DFT results

Task: estimate the GGA-PBE result for TaCoRe (No. 156).
Answer: magnetization M 0.7 Bohr magnetons per atom